2H-aluminum nitride, sulfur incorporated on the nitrogen sublattice paired with zirconium incorporated on the aluminum sublattice, charge -1, spin 1/2, about C1 symmetry, nucleus: Al with 3 N at 1.85 to 1.87 Å and 1 S at 2.18 Å, 3.77 Å from the atom with the most spin by PBEsol on HSE06 geometries (remark: the ground state is unsure; the isotropic part lacks core polarization) → isotropic component of the aluminum-27 hyperfine interaction 19.6 MHz, b(²⁷Al) = (A∥ − A_iso)/2 1.93 MHz
alpha-aluminum oxide, nickel incorporated on the aluminum sublattice, charge 0, spin 1/2, about C1 symmetry, nucleus: Al with 6 O at 1.84 to 1.98 Å, 3.49 Å from the atom with the most spin by PBEsol on HSE06 geometries (remark: the isotropic part lacks core polarization) → isotropic component of the aluminum-27 hyperfine interaction 4.53 MHz, b(²⁷Al) = (A∥ − A_iso)/2 0.90 MHz